Computed values

Q: What does r2SCAN + transition-state theory with r2SCAN vibrations give for the surface Mo vacancy on C11b MoSi₂(112) with Si termination (terminating atoms displaced, lowest energy found at the periodicity of the truncated bulk) (remark: this method missed its lab check on pure metals' adatoms; its lowest form is Si vacancy plus Mo vacancy plus Si adatom; a lower path may exist; a lower form of the defect may exist; may depend on the cell's size; uses lower magnetic states in which it wasn't relaxed; this form of the face wouldn't be stable in equilibrium)?
A: The log10 D_defect (cm²/s) at 300 °C, ⊥ [11-1] is -37.9.

Q: What does PBEsol + transition-state theory with r2SCAN vibrations give for the Ni self-interstitial in orthorhombic Ni₂Si (nickel silicide) (space group Pnma) (remark: the same calculation in r2SCAN missed its lab check on diffusion in compounds)?
A: The log10 Dd ∥ c (defect diffusivity in cm²/s, T = 300 °C) is -4.5.

Q: What does RPBE + transition-state theory with r2SCAN vibrations give for substitutional W on the Si sublattice paired with a single Si vacancy in tetragonal WSi₂ (tungsten silicide) (space group I4/mmm) (remark: the same calculation in r2SCAN missed its lab check on diffusion in compounds; uses lower magnetic states in which it wasn't relaxed)?
A: The base-10 logarithm of the point-defect diffusivity (cm²/s) at 300 °C for migration within the basal plane is -12.5.

Task: estimate the PBEsol + transition-state theory with r2SCAN vibrations result for interstitial Re in Al6Re (space group Cmcm) (remark: the same calculation in r2SCAN missed its lab check on diffusion in compounds; a lower path may exist).
Answer: log10 Dd ∥ c (defect diffusivity in cm²/s, T = 300 °C) -17.1